First-principles data

Within PET-OMAD-S+D3(BJ) (machine-learned potential), As$_3$BiCa$_3$P$_2$Zn$_6$ (P31m) (+1.6% uniaxial deformation along [11$\bar{2}$0]) is found to have a cell volume per atom of 20 A^3/atom.
AlP$_2$Sc (P3m1) (at 1 gigapascals) was studied in DFT-r2SCAN, where its cell volume per atom equals 23 A^3/atom.